Simulation summary

amorphous SiO2 with 4.1 OH per nm², carrying the product of O-H* + Ru(cymene)(chd) → O-Ru(cymene)(chd·H)*, H2 adsorbed, 1.45 nm² cell by r²SCAN+rVV10 (remark: one patch of a glass that a learned potential made; the precursor's own reaction is doubtful; the slab has a lower form) -> shortest distance from the molecule's H to the surface's O 2.79 Å, net Bader charge on the adsorbed molecule 0.00 e